{"compound": "Zr4NiGe", "space_group": "P4/mcc", "method": "r²SCAN", "V/N [Å^3/atom]": 19}
{"compound": "Rb2HfI4Br2", "space_group": "I4/mmm", "method": "r2SCAN+rVV10", "V/N [Å^3/atom]": 39}
{"compound": "Cm2Sb", "space_group": "I4/mmm", "method": "r2SCAN+rVV10", "V/N [Å^3/atom]": 29}
{"compound": "TiNbMoMn", "space_group": "F-43m", "method": "r²SCAN", "V/N [Å^3/atom]": 16}
{"compound": "InNpVCl6", "space_group": "P-31c", "method": "r2SCAN+U", "V/N [Å^3/atom]": 31}
{"compound": "RbCdRhCl6", "space_group": "P312", "method": "r2SCAN+rVV10", "V/N [Å^3/atom]": 29}
{"compound": "TiNbGaN", "space_group": "P-6m2", "method": "r²SCAN", "V/N [Å^3/atom]": 13}
{"compound": "Rb2LaPaTe4", "space_group": "P2/m", "method": "r2SCAN+rVV10", "V/N [Å^3/atom]": 39}
{"compound": "La5In2", "space_group": "Ibam", "method": "r²SCAN", "V/N [Å^3/atom]": 34}
{"compound": "Mg5AuZn4", "space_group": "P4/mmm", "method": "r²SCAN", "V/N [Å^3/atom]": 17}
{"compound": "MgRuSn2", "space_group": "Cmcm", "method": "r²SCAN", "V/N [Å^3/atom]": 20}
{"compound": "BaSrAl2", "space_group": "Amm2", "method": "r²SCAN", "V/N [Å^3/atom]": 36}